Computed values

Compound; Symmetry; Case; Method; Remark; Result
VSnS3Se; P3m1; -2.4% uniaxial strain along [1-100]; PBE+D3(BJ); -; net magnetic moment 0.18 μB per atom
B2 CuTi; -; -; PET-OMat-S (machine-learned potential); without LO-TO splitting; highest zone-center phonon frequency 205 cm⁻¹
SbGaAs2; No. 8; -; MACE-MPA-0 (machine-learned potential); -; volume 27.2 Å³ per atom
Ge4SSeTe2; No. 10; -; PBE; -; elastic Debye temperature 309.1 K
SnCdO2; Amm2; -; PBE+D3(BJ); -; "density 6.538 g/cm³; mean distance to the nearest neighbour 2.178 Å; lattice constant a 3.438 Å; lattice constant b 4.194 Å; lattice constant c 9.269 Å; mean distance from the Cd site to its 3 nearest neighbours 2.292 Å"
thenardite (Na2SO4); -; (001) in-plane biaxial strain of -1.5%; HSE06@PBE; -; theoretical band gap 7.28 eV
Al6GaAs7; No. 160; [0001], [1-100] shear strain component = +1.12%; PBE; -; mean electron effective mass 0.10 electron masses
MnFeNiAl; F-43m; -; MACE-MPA-0 (machine-learned potential); -; formation energy -0.29 eV per atom